DFT results

According to r²SCAN+rVV10, the etch step CH3Cl(g) → CH3 (on 1 Sb) + Cl (on 1 Ga) (CH3Cl breaking its C-Cl bond) on pristine GaSb(110) (1.58 nm² cell) has a chlorine–carbon separation in the transition state for the bond that breaks of 2.17 Å and a lower limit of the transition-state imaginary vibrational frequency of 409 cm^-1.